Calculated properties

Rb2K3Cl5 in C2/m (+2.4% biaxial strain in the (010) plane) was studied in GGA-PBEsol, where its hole effective mass (harmonic mean over directions) equals 1.390 m_e, its energy relative to the unstrained structure equals 2.323 meV per atom and its avg. in-plane stress (+ = tension) equals 0.775 GPa.

Within GGA-PBEsol, CdNa$_6$I$_8$ in #225 (remark: doubtful) is found to have a hole effective mass (harmonic mean over directions) of 1.351 m_e.

Within PBEsol+U, ZnPbTe$_2$ in #115 (remark: doubtful: the gap is so narrow that the bands may be inverted) is found to have a hole effective mass (harmonic mean over directions) of 0.377 m_e.

Within GGA-PBEsol, NbTaLiAgO$_6$ in #146 (remark: doubtful) is found to have a hole effective mass (harmonic mean over directions) of 2.077 m_e.

YCuSe2 in P21/c was studied in GGA-PBEsol, where its hole effective mass (harmonic mean over directions) equals 0.292 m_e.

TaSbO5 in Cmcm was studied in GGA-PBEsol (remark: doubtful), where its hole effective mass (harmonic mean over directions) equals 1.507 m_e.

Within r²SCAN, Mg$_2$GeO$_4$ in #164 (-1% (0001) biaxial strain) is found to have a hole effective mass (harmonic mean over directions) of 5.802 m_e.

TiHfO$_4$ in #125 was studied in r²SCAN (remark: doubtful), where its hole effective mass (harmonic mean over directions) equals 2.705 m_e.

Within r2SCAN+rVV10, BeBrCl in #55 (uniaxial [001] strain of -3%, laterally clamped) is found to have a hole effective mass (harmonic mean over directions) of 2.058 m_e, an energy relative to the unstrained structure of 4.730 meV per atom and a tension-positive uniaxial stress of -1.913 GPa.

Within WC, As$_2$SiMoO$_8$ in #6 (remark: doubtful) is found to have a hole effective mass (harmonic mean over directions) of 2.234 m_e.

Tl$_6$TeO$_6$ in #148 (uniaxial [1-100] strain of +2.25%, laterally clamped) was studied in GGA-PBE (remark: doubtful), where its hole effective mass (harmonic mean over directions) equals 1.017 m_e.

Within r²SCAN, ZnV2O6 in C2 (+2.4% biaxial strain in the (001) plane) (remark: doubtful: this method may have relaxed the cell to another structure than the given one) is found to have a hole effective mass (harmonic mean over directions) of 2.052 m_e.